According to DFT-r2SCAN, YAgS2 in P2/m (remark: without LO-TO splitting) has a top zone-centre optical mode of 318 cm^-1. At the PET-OMat-S (machine-learned potential) level, IrRuGeSi in P4mm (remark: without LO-TO splitting) shows a top zone-centre optical mode of 393 cm^-1. According to PET-OMat-S (machine-learned potential), GaPdNb6 in Pm-3 (remark: without LO-TO splitting) has a top zone-centre optical mode of 247 cm^-1. At the DFT-PBEsol level, LuCdNO in Pmma (remark: without LO-TO splitting) shows a top zone-centre optical mode of 529 cm^-1.